Pb2AgLiCl6 (R3, rhombohedral) by SCAN (remark: doubtful: it includes the strain energy of another functional's geometry) -> E_f -1.3 eV/atom
TiSc2O5 (Cmc2_1, orthorhombic) by MACE-MPA-0 (machine-learned potential) -> E_f -3.4 eV/atom
GaZr4N2S (P-6m2, hexagonal) by DFT-HSE06 -> E_f -1.5 eV/atom
TlLaK2I6 (R3, rhombohedral) by PET-OMAD-S (machine-learned potential) -> E_f -1.4 eV/atom